{"formula": "Ga6Al2AsSb7", "sg": "P3m1, no. 156", "case": "neutral Al vacancy (V_Al) (site 2 of 2), vs. pure elements, 48 atoms/cell", "xc": "r²SCAN+D3(BJ)-ATM", "remark": "doubtful: it includes the strain energy of another functional's geometry", "defect formation enthalpy ΔH_f [eV]": 2.6}
{"formula": "Sc3GeN", "sg": "P4/mbm, no. 127", "xc": "DFT-PBEsol", "near-Fermi-level density of states (DOS, window half-width ≈ 0.2 eV) [states/eV per atom]": 0.729, "G_H [GPa]": 76.67, "Young's modulus E in the Hill approximation [GPa]": 190.5, "elastic stiffness constant C11 [GPa]": 226.6, "elastic stiffness constant C12 [GPa]": 76.00, "elastic stiffness constant C13 [GPa]": 70.52}
{"formula": "Mn2Co4Ga2C (101)", "sg": "I4/mmm, no. 139", "case": "thickness t = 8.4 Å", "xc": "DFT-HSE06", "magnetic moment per atom [μ_B/atom]": 1.3}
{"formula": "rock-salt HfN", "sg": "Fm-3m", "case": "Ag substituting for Hf, 1 in 27", "xc": "DFT-r2SCAN", "cell length a [Å]": 4.534, "average nearest-neighbor distance at the 6-coordinate dopant site [Å]": 2.399, "change in average atomic volume [%]": 0.601}
{"formula": "Hf3Co", "sg": "Cmcm, no. 63", "case": "Rh substitutional on Co (Rh_Co), 16.7% Rh doping", "xc": "r²SCAN+rVV10", "near-Fermi-level density of states (DOS, window half-width ≈ 0.4 eV) [states/eV per atom]": 1.092}
{"formula": "MnFe3Ni6", "sg": "P21/m, no. 11", "xc": "DFT-HSE06", "magnetic moment per atom [μ_B/atom]": 1.8}
{"formula": "La2Pt6Pd2P", "sg": "Cm, no. 8", "case": "neutral Pt vacancy (V_Pt) (8-fold site), 33-atom supercell", "xc": "DFT-r2SCAN", "mean radial displacement of the defect's first coordination shell (positive outward) [Å]": -0.048, "displacement d_max of the most displaced host atom [Å]": 0.094}
{"formula": "V4N2PAs", "sg": "P-6m2, no. 187", "xc": "DFT-HSE06", "remark": "doubtful: it includes the strain energy of another functional's geometry", "ΔH_f [eV/atom]": -0.9}